Compound	Space group	Theory	Remark	Highest zone-center phonon frequency [cm⁻¹]
CoCr$_2$	I4/mmm, no. 139	MACE-MPA-0 (machine-learned potential)	without LO-TO splitting	229
W$_6$Ti	R$\bar{3}$, no. 148	PET-OMAD-S (machine-learned potential)	without LO-TO splitting	266
Co$_3$Fe	P$\bar{3}$m1, no. 164	SevenNet-l3i5 (machine-learned potential)	without LO-TO splitting	396
CoPtNi5	R3m	EAM (force field)	without LO-TO splitting	310
CaLa2Pd2	P4/mbm	PET-OMAD-S (machine-learned potential)	without LO-TO splitting	180
Mo$_6$Nb$_5$Ta	Immm, no. 71	DFT (PBEsol)	without LO-TO splitting	256
AlInPt$_4$Y$_2$	P$\bar{3}$m1, no. 164	DFT (PBEsol)	without LO-TO splitting	263
TaSc$_6$O$_{12}$	R$\bar{3}$, no. 148	SevenNet-l3i5 (machine-learned potential)	without LO-TO splitting	739
NiRh$_2$	Pmmn, no. 59	MACE-MPA-0 (machine-learned potential)	without LO-TO splitting	214
CuPtMg$_4$	I422, no. 97	PET-OMat-S (machine-learned potential)	without LO-TO splitting	273
Zn$_3$AgRh$_2$	P4/mmm, no. 123	SevenNet-0 (machine-learned potential)	without LO-TO splitting	190
SnB2O3F2	P31m	rVV10	without LO-TO splitting	945
ordered Hg$_{0.6}$Zn$_{0.4}$Te	I$\bar{4}$m2, no. 119	MACE-MPA-0 (machine-learned potential)	without LO-TO splitting	161
GaFeV$_2$	Ama2, no. 40	DFT (PBEsol)	without LO-TO splitting	318
Cs$_2$GeI$_4$	I4/mmm, no. 139	DFT (PBEsol)	without LO-TO splitting	91
CaLaSi2	Cmcm	MACE-MPA-0 (machine-learned potential)	without LO-TO splitting	310